α-cristobalite SiO₂(101) surface with 4.9 single silanols/nm², etch step (*O)Si(OH)3 + H2O(g) + NH3(g) → *OH + NH3(g) + Si(OH)4(g) (H2O breaking the last Si-O back bond, with NH3 as the proton's relay; once the site has reacted with 2 H2O), 1.63 nm² slab model by rev-vdW-DF2//r2SCAN+rVV10 (remark: r2SCAN+rVV10 missed its lab check on barriers) => activation energy E_a with respect to the adsorbed reactant state 1.08 eV, barrier height relative to the separated reactants -0.20 eV, E_a,rev (from an intermediate) 0.88 eV, maximum energy increase from any state to any later state along the reaction path, counting desorption 1.90 eV
InGaZnO₄ (IGZO) (P2/m), Si dopant on a Ga site paired with a Li dopant on a Zn site, Ga and Zn ordered in rows, charge 0, C1 symmetry, local vibrational mode: the 3rd highest of 4, mostly of atoms other than the defect's Si by r²SCAN => fraction of the mode's kinetic energy on one O atom 1.69 Å from the defect Si atom 0.45, fraction of the mode's kinetic energy on one O atom 1.67 Å from the defect Si atom 0.27, fractional contribution to the mode's kinetic energy from the larger contributor of 2 oxygen atoms 1.64 Å from the defect's silicon 0.11, fraction of the mode's kinetic energy on an O atom 1.64 Å from the defect's Si (smaller fraction of 2 such atoms) 0.08, mode kinetic energy fraction on the defect Si 0.06
dicobalt hexacarbonyl tert-butylacetylene adsorbed on Si(111), with one H on each top Si atom, associative (non-dissociative) adsorption at 0.87 nm⁻² by r2SCAN+rVV10 => E_def(surface) 0.01 eV, deformation energy of the adsorbate 0.00 eV, interaction term of the adsorption energy, with adsorbate and surface in their deformed geometries -0.62 eV, nonlocal dispersion component of E_ads -0.56 eV
amorphous In-Ga-Zn oxide (In:Ga:Zn = 1:1:2), Ga atom (bonded to 4 O at 1.80 to 1.92 Å) (the higher in coupling of 2 such), defect-free, quenched sample 2 by r2SCAN with semicore states (remark: such values missed their lab check; a learned potential made the glass) => ⁷¹Ga quadrupolar coupling constant C_Q 25.3 MHz
a free-standing (101) film of 8 cation layers cut from polar orthorhombic (Pca21) ZrO2, polar axis c, with 1 × (OH⁻ added on the positive face and H⁺ added on the negative face) per 37 Å² cell by HSE06 on r2SCAN+rVV10 geometries (remark: not checked against measurements) => surface energy per unit area (mean of both faces, relative to the crystal and free H2O at 0 K) 1.2 J/m², E_rel w.r.t. monoclinic P21/c bulk and H₂O(g) at 0 K 396.5 meV per cation, E_rel of the parent crystal (reference: bulk monoclinic P21/c) 62.7 meV per cation, adsorption energy ΔE_ads of H₂O on the bare slab, normalized per pair of surface charges added (negative if stabilizing) -2.890 eV
amorphous MoO₃ with an OH density of 4.1 nm⁻², as a model of native Mo oxide, HfCl4 adsorbed on a full inhibitor layer of (dimethylamino)trimethylsilane (bound by SiMe3(NMe2) + H* → SiC3H9* + C2H7N; 2.7 per nm²), less one molecule per cell,, 1.46 nm² supercell, gas pressure 10 Pa by transition-state theory on optB88-vdW//r2SCAN+rVV10 (remark: not checked against measurements; one patch of a glass that a learned potential made; with estimated vibrations) => base-10 logarithm of the equilibrium fractional coverage of the intact adsorbate at 250 °C, without reactions -1.2
reaction PtF6(g) + 3 SiH3CH3(g) → PtSi(s) + 2 SiF3CH3(g) + 9/2 H2(g) + CH3(g) by ωB97M(2) with measured sublimation enthalpies and rev-vdW-DF2's formation energy of the solid (remark: the same calculation in ωB97M-V missed its lab check) => change in enthalpy on reaction, ΔH, at 298 K -18.61 eV
180° domain wall on (100) in polar orthorhombic (Pca21) HfO₂, tetragonal mode keeps its sign, polar-layer registry shifted by half a unit cell, lattice strain of 0% in a and -3% in b, normal to the polar direction by PBEsol (remark: not checked against measurements) => domain wall formation energy (DWE) 533.3 mJ/m², coherent domain-wall motion barrier per step, with O kept in its cation tetrahedron 7.0 mJ/m², ΔP across the domain wall with O confined to its cation tetrahedron 119.1 μC cm⁻²
MoSi₂ (molybdenum disilicide) (I4/mmm), C11b phase, pure shear stress on the (001) plane in the [110] direction by RPBE => Cauchy shear stress τ under 21% shear deformation 31.1 GPa, Cauchy shear stress τ under 24.5% shear deformation 32.1 GPa, Cauchy shear stress τ under 26.2% shear deformation 31.8 GPa, Cauchy shear stress τ under 28% shear deformation 30.4 GPa
amorphous 4:1:1 indium-gallium-zinc oxide, O atom (bonded to 3 In and 1 Ga; 2.49 Å from the defect) at interstitial H (charge -1; as H on metal; nearest metals Zn at 1.6 Å, In at 1.8 Å, In at 3.0 Å, Ga at 3.2 Å and In at 3.2 Å) by r²SCAN (remark: not checked against measurements; a learned potential made the glass; usually not the lowest form at this charge; without the cell's charged background, about 0.2 eV higher per unit of positive charge; with the core hole its sign may differ) => O 1s binding energy shift without final-state effects, relative to the O average in the defect-free film -0.04 eV, O 1s BE shift (initial state only, same atom, defective minus pristine) -0.10 eV
aqueous cleavage of the Si-N bond of Si(NHSiH3)2F-NHSiH3 (a cluster model of silicon nitride) by NH2OH (by its O), plus 3 explicit H2O, etchant conc. 1 M, proceeding associatively by LC-ωPBE-D3(BJ)/SMD//B3LYP-D4 (remark: this method missed its lab check; the change with temperature is unreliable; ωB97M-V's Si-N barriers are far below those from measured etch rates) => lg(k/s⁻¹) per bond from Eyring theory at 80 °C and c(etchant) = 1 mol/L 1.4
P21/c ZrO₂ doped with 6.25% Ge on cation sites, the dopants filling adjacent cation planes in turn perpendicular to the b axis of the polar phase, Zr₃₀Ge₂O₆₄ supercell, cell shape and volume relaxed to zero stress by PBEsol => tr(ε^S)/3 (static, relative) 20.2, smallest principal component of the clamped static dielectric tensor 17.1, intermediate principal value of the clamped static dielectric tensor 20.7, maximum principal static dielectric constant, strain-clamped 22.8
amorphous Si₃N₄ with NH₂ and NH surface densities of 4.3 and 4.3 nm⁻², respectively, C atom (bonded to 3 H and N; C-N 1.46 Å) of intact adsorbed Hf(NMe2)4, θ = 0.86 nm⁻² by HSE06 ΔSCF on r2SCAN+rVV10 geometries (remark: its lab check passed, but had no case like this; one small patch, and a learned potential made the glass; the surface is metastable, as it has a lower form; a bond of the surface opens) => C 1s XPS binding energy referred to the vacuum level of the surface before adsorption and calibrated to a single measured peak 289.27 eV
polar orthorhombic (Pca21) Hf0.5Zr0.5O2 with Gd on 6.25% of the cation sites, Sc on 6.25% of the cation sites and compensating vacancies on 3.12% of the O sites, stress-free, one quasi-random Hf14Zr14Gd2Sc2O62 cell, single domain, axis 1 the long one and 3 along the polarization as counted from fluorite by r2SCAN+rVV10 (remark: not checked against measurements; the polar phase is strongly distorted) => d31 4.1 pm/V, d32 -2.4 pm/V, d15 6.1 pm/V, d24 14.4 pm/V
FeB-type YNi, structure optimized with r2SCAN, axes chosen so that a > c > b by PBEsol => ballistic conductance per unit area across the (001) plane 0.377 ×10¹⁵ S/m², ballistic conductance per unit area across the (100) plane 0.516 ×10¹⁵ S/m², ballistic conductance per unit area across the (010) plane 0.563 ×10¹⁵ S/m², ballistic conductance per unit area across the (110) plane 0.575 ×10¹⁵ S/m², ballistic conductance per unit area across the (101) plane 0.444 ×10¹⁵ S/m², ballistic conductance per unit area across the (011) plane 0.502 ×10¹⁵ S/m²
bixbyite indium oxide, interstitial H atom paired with a Si dopant on an In site, most stable configuration of each charge state by HSE06 (remark: not checked against measurements) => P_min (q = +2, E_F at VBM), lowest principal value of the elastic dipole tensor P_ij (P > 0 for expansion) -7.9 eV, P_2 (principal elastic dipole components ordered P_1 ≤ P_2 ≤ P_3, positive = expansive), q = +2, E_F = E_VBM -5.4 eV, largest principal value of the elastic dipole tensor in charge state +2 with the Fermi level at the VBM (positive for lattice expansion) -0.7 eV
perovskite polymorph of PbTiO₃, (001) layer biaxially strained by -1%, P4mm space group, pseudocubic a axis no longer than b by LDA (remark: not checked against measurements; functionals give different space groups) => average polar displacement of Ti along a 0.000 Å, mean Ti polar displacement along the b axis 0.000 Å, site-averaged Ti polar displacement δ_c 0.251 Å
oxygen interstitial (O_i) in a-In-Ga-Zn-O with In:Ga:Zn = 1:3:6, site where the 0 charge state forms a peroxide anion, each O coordinated to two Zn, at 1.96 and 1.98 Å for one O and 2.01 and 2.07 Å for the other by DD-PBE0 (remark: a learned potential made the glass; not checked against measurements, and a related check on crystals missed; a single hole may be bound too weakly; one site in one model; includes a lasting rearrangement of the glass) => correlation energy U -0.63 eV
SiHCH₃* → SiCH₃* + H* on W(110) by optB88-vdW//rev-vdW-DF2 (remark: the same calculation in rev-vdW-DF2 missed its lab check) => activation barrier relative to the adsorbed reactant 0.04 eV
wurtzite Al₀.₇₅Sc₀.₂₅N alloyed with Zn and Ti at 8.33% and 8.33% of the cation sites, respectively, zero pressure, one Al₂₈Sc₁₂Ti₄Zn₄N₄₈ SQS by r2SCAN+rVV10 (remark: this method missed its lab check) => square of the thickness-mode electromechanical coupling factor k_t 17.5 %
amorphous 5:1:3 indium-gallium-zinc oxide, O atom (bonded to 3 In and 1 Zn; 3.97 Å from the defect) at interstitial H (charge -1; as H on metal; nearest metals Zn at 1.7 Å, In at 1.9 Å, In at 2.9 Å, Zn at 3.1 Å and In at 3.5 Å) by LAK on r2SCAN geometries (remark: such values missed their lab check; a learned potential made the glass; usually not the lowest form at this charge; includes a lasting rearrangement of the glass) => ¹⁷O NMR quadrupolar coupling parameter C_Q 2.61 MHz
4H-silicon carbide (P6₃mc), Zrᵢ migration, path: the lowest for long-range travel within one plane, charge 0 by PBEsol (remark: a change of spin could lower the barrier; not checked against measurements) => migration barrier 1.85 eV, migration volume (positive if pressure raises the barrier) -0.5 Å3
intermediate of the gas-phase ligand exchange Ni(tmeda)Cl2 + BH3 → NiH(tmeda)Cl + BH2Cl, triplet, with both the old and the new bonds; tmeda: tetramethylethylenediamine by r2SCAN-D4//ωB97X-D3(BJ) (ωB97X-V for some structures) (remark: not checked against measurements) => H_rel (298 K, separated reactants as zero) -99.5 kJ mol⁻¹
addition reaction MoO₂F₂ + H₂O → MoO(OH)₂F₂ in the gas phase by r2SCAN-D4//ωB97X-D3(BJ) (remark: not checked against measurements) => ΔH_rxn at 298 K -30.4 kJ mol⁻¹